Formula	Symmetry	Case	Functional	Remark	Result
monoclinic HfO2	P21/c	Cr on Hf's site, net spin 3 μB at charge -1 and 4 μB at charge -2	HISS	one vibration describes it poorly; the host also self-traps holes; such barriers missed their lab check, and real ones can be far lower	Marcus barrier height for hole trapping at the defect with charge -2 1.33 eV
gas-phase dissociative electron attachment e⁻ + Hf(NMe2)3(OH) → Hf(NMe2)3⁻ + OH	-	-	ωB97M-V//ωB97X-D3(BJ)	not checked against measurements	thermodynamic threshold (T = 0 K) 5.73 eV
a-InGaZnO₄ at a low density of 5.53 g/cm³	-	O atom (neighbours Ga at 1.82 Å (which has 4 O), In at 2.04 Å (5 O), In at 2.26 Å (4 O); 3.21 Å from the defect) at an O vacancy (charge 0; the missing O was bonded to 2 In and 1 Ga; nearest metals In at 1.9 Å, In at 2.0 Å, Ga at 2.9 Å, Zn at 3.9 Å and Zn at 4.0 Å)	LAK ΔSCF on r2SCAN geometries	not checked against measurements; a learned potential made the glass	O 1s XPS binding energy shift vs. the mean over O atoms in the defect-free film -0.59 eV
monoclinic ZrO₂	No. 14	As_Zr, charge -2, spin 1/2, about C1 symmetry, nucleus: Zr with 7 O at 2.06 to 2.28 Å, 3.16 Å from the atom with the most spin	r2SCAN on HSE06 geometries	this charge is never the stable one; the isotropic part is numerically unsure by about 3 MHz; the isotropic part lacks core polarization; in a test radical the isotropic part was over 25% off the all-electron value	a_iso(⁹¹Zr) 6.30 MHz
TiBr₄ + SiCl₂ → Ti(SiBrCl₂)Br₃ (insertion, gas phase)	-	-	transition-state theory with Eckart tunneling on ωB97M-V//ωB97X-D3(BJ)	this method missed its lab check on rates; part of the path wasn't followed, so the barrier may be higher; may be far slower at low pressure	log10 of the per-collision reaction probability at 100 °C in the high-pressure limit -9.1; log10 of the per-collision reaction probability at 200 °C in the high-pressure limit -8.2; log10 of the per-collision reaction probability at 300 °C in the high-pressure limit -7.7; log10 of the per-collision reaction probability at 400 °C in the high-pressure limit -7.2
Cu2O	Pn-3m	In on Cu's site	DFT (r2SCAN)	-	number of unpaired electrons in the +2 charge state 0.0; number of unpaired electrons in the +1 charge state 1; number of unpaired electrons in the 0 charge state 0.0; In local moment for q = +1 (PAW sphere) 0.14 μ_B
reaction MoCl* → Mo* + Cl* on Si-terminated tetragonal MoSi2(112) precovered with 7.3 Si per nm²	-	supercell area of 1.24 nm²	RPBE//rev-vdW-DF2	the saddle has no imaginary mode on a rigid slab; the surface itself rearranges; the layer rearranges into a higher form than its reference, and a lower one may exist; the search may have missed a lower arrangement of the layer	transition-state energy relative to that on the clean surface, both referenced to the gas phase -0.51 eV
a-Si₃N₄ with an areal density of 4.3 per nm² for NH₂ and 4.3 per nm² for NH	-	reaction [C2H3O2]* + HfI4 → I* + [C2H3O2]HfI3 at a full inhibitor layer of acetic acid (bound by AcOH + NH2* → C2H3O2* + NH3; 4.3 per nm²), surface cell area 1.16 nm²	r2SCAN+rVV10	not checked against measurements; its edge-sharing tetrahedra may be unusually reactive; one patch of a glass that a learned potential made; the slab has a lower form	energy of the transition state with respect to the separated reactants 1.49 eV; transition-state energy relative to the adsorbed state 2.90 eV; ΔE, separated reactants → adsorbed products 0.24 eV; energy of the separated products relative to the separated reactants 0.31 eV
alpha-quartz SiO₂	No. 154	Fᵢ-Al_Si complex, charge +1, spin 1/2, about C1 symmetry, nucleus: O with 1 Si at 1.66 Å and 1 Al at 1.74 Å, with the most spin	PBEsol on HSE06 geometries	a lower, rearranged state exists; HSE06, which gave the structure, may spread the hole too far; the sign means little, as η is near 1	¹⁷O CQ -3.47 MHz
neutral Ca atom interacting with a neutral Y atom in vacuum	-	lowest electronic state found, relative to the separated-atom limit	scalar-relativistic MP2	not checked against measurements; less sure, as one determinant describes the pair poorly	interaction energy at a separation of 2.2 Å 2.841 eV; interaction energy at a separation of 2.4 Å 2.037 eV
reaction Ru(acac)2(CO)2(g) + 19/3 O3(g) → Ru(s) + 6 CO2(g) + 6 CO(g) + 7 H2O(g)	-	acac: acetylacetonate	rev-vdW-DF2	this method missed its lab check, putting depositions too far uphill	electronic energy of reaction -40.39 eV; thermodynamic driving force as ΔG of reaction at 200 °C, each gas at 1 bar -48.87 eV; thermodynamic driving force as ΔG of reaction at 300 °C, each gas at 1 bar -50.58 eV; thermodynamic driving force as ΔG of reaction at 400 °C, each gas at 1 bar -52.27 eV
reaction [Ru(NH₃)₅(H₂O)]³⁺ + NH₃ ⇌ [Ru(NH₃)₆]³⁺ + H₂O in aqueous solution	-	-	PBE0-D3(BJ)/SMD//B3LYP-D4 with no outer waters	the same calculation in ωB97M-V/SMD missed its lab check; the method's mean absolute error on like measurements is 8.8 log units	decadic logarithm of the complexation constant at 25 °C 8.6
cassiterite (SnO₂)	-	Ti_Sn, zero net charge	DFT (r2SCAN)	-	radial distance R of the 4 nearest O atoms from Ti 1.99 angstrom; harmonic titanium–oxygen stretch constant for the 4 closest oxygen atoms 3.5 eV/Å²; interatomic distance r between Ti and its 5th–6th closest O atoms 2.00 angstrom; k_stretch(Ti–O) for the 5th–6th nearest O 2.3 eV/Å²
In-Ga-Zn oxide (amorphous, 1:3:6 metal atomic ratio)	-	In atom (neighbours O at 2.05, 2.09, 2.14, 2.18 and 2.20 Å; nearest metal Zn at 2.92 Å; 5.15 Å from the defect) at an O vacancy (charge +1; the missing O was bonded to 1 In, 2 Ga and 1 Zn; nearest metals Ga at 1.7 Å, Zn at 2.2 Å, In at 2.6 Å, Ga at 2.8 Å and Ga at 3.1 Å)	DFT (r2SCAN)	not checked against measurements; a learned potential made the glass; this method's Ga and In couplings were 30 to 70% too small in two measured radicals; the isotropic part lacks core polarization; this form is never the stable one in HSE06	¹¹⁵In Fermi contact hyperfine coupling 61.8 MHz; ¹¹⁵In A-tensor principal value (smallest by absolute value) 59.5 MHz; second-strongest principal hyperfine coupling to the indium-115 nucleus 60.1 MHz; ¹¹⁵In A-tensor principal value (largest by absolute value) 65.6 MHz
diamond cubic Si	No. 227	Fᵢ-Sn_Si complex, charge 0, spin 1/2, about Cs symmetry, nucleus: Si with 3 Si at 2.33 Å and 1 Sn at 2.51 Å, 2.51 Å from the atom with the most spin	hybrid DFT (HSE06)	this charge is never the stable one; probably depends on the cell's size	N↑ − N↓ in the atom's Voronoi cell 0.044 electrons; spin-up minus spin-down s occupation in the atom's PAW sphere 0.005 electrons; l = 1 component of the spin population in the atom's PAW sphere 0.011 electrons; d contribution to the site's PAW-sphere spin magnetisation 0.002 electrons
hexagonal Zr₃Al₃C₅	No. 194	relaxed using the r2SCAN functional	DFT (r2SCAN)	-	(ρ₀λ)_a, constant mean free path 22.4 ×10⁻¹⁶ Ω m²; (ρ₀λ)_c, constant mean free path 1370 ×10⁻¹⁶ Ω m²; constant-mean-free-path ρλ (harmonic mean over the three principal axes) 33.3 ×10⁻¹⁶ Ω m²
In-Ga-Zn oxide (amorphous, 1:1:2 metal atomic ratio)	-	Ga atom (bonded to 4 O; 3.75 Å from the defect) at interstitial H (charge -1; as H on metal; nearest metals Zn at 1.7 Å, In at 1.9 Å, Zn at 3.2 Å, Ga at 3.3 Å and Ga at 3.3 Å)	LAK on r2SCAN geometries	such values missed their lab check; a learned potential made the glass; usually not the lowest form at this charge	nuclear quadrupole coupling constant C_Q of ⁷¹Ga 13.1 MHz
AlB2-type HfB2	P6/mmm	-	optB88-vdW//rev-vdW-DF2	not checked against measurements	harmonic formation enthalpy at 298 K -0.997 eV/atom
the gas-phase dissociation TaCl⁺ → Ta + Cl⁺	-	-	ωB97M-V//ωB97X-D3(BJ)	not checked against measurements; includes a large, rough spin-orbit shift; an atom's spin-orbit lowering may be too small	reaction energy for dissociation at 0 K 9.66 eV
outward migration of oxygen at Rh(111)	-	O areal density 1.8 nm⁻², from the energetically preferred site 2.15–4.3 Å below the surface to that in the top 2.15 Å	r2SCAN+rVV10 on rescaled rev-vdW-DF2 geometries	the slab may have a lower magnetic state	overall barrier height excluding zero-point energy 1.94 eV
the gas-phase ion-pair formation e⁻ + HfF(NH3) → HfF⁻ + NH3⁺ + e⁻	-	-	PBE0-D3(BJ)//ωB97X-D3(BJ)	not checked against measurements	thermodynamic threshold (T = 0 K) 10.75 eV
amorphous Al₂O₃ with 7.2 OH per 100 Å² of surface	-	bis(ethylcyclopentadienyl)ruthenium adsorbed on a full inhibitor layer of butylphosphonic acid (bound by BuPO3H2 + OH* → PC4H10O3* + H2O; 5.4 per nm²), surface cell area 1.11 nm², p = 10 Pa	transition-state theory on optB88-vdW//r2SCAN+rVV10	not checked against measurements; one patch of a glass that a learned potential made; the reference layer relaxed to a lower form; the slab has a lower form; with estimated vibrations	log10 θeq of the intact molecule at 250 °C, neglecting reactions -5.7
Ag substituting for Ni at the Σ5 (310)[001] symmetric tilt grain boundary in CsCl-type NiAl	-	substituting for Ni 2.0 Å from the boundary plane, one solute atom per 0.78 nm²	DFT (r2SCAN)	not checked against measurements	energy change on moving the solute from a substitutional site in bulk NiAl to the segregation site -0.35 eV
amorphous In-Ga-Zn oxide (In:Ga:Zn = 4:1:1)	-	O atom (bonded to 3 In at 2.04 to 2.08 Å), defect-free, quenched sample 1	DFT (r2SCAN)	such values missed their lab check; a learned potential made the glass	C_Q(¹⁷O) 4.94 MHz; ηQ 0.48